Within rev-vdW-DF2, SiF2 adsorbed on the clean TiN(100) surface (undissociated, 0.86 molecules/nm²) is found to have a min. d(Si–N), adsorbate Si to surface N of 1.83 angstrom.